{"formula": "CSi₂", "sg": "P3m1", "case": "neutral Oᵢ, 24-atom supercell, C-rich conditions", "xc": "MACE-MPA-0 (machine-learned potential)", "remark": "doubtful: the cells may differ in a second way, such as a distortion that only some of them made, so their differences needn't come from the stated change", "formation energy [eV]": -3.19}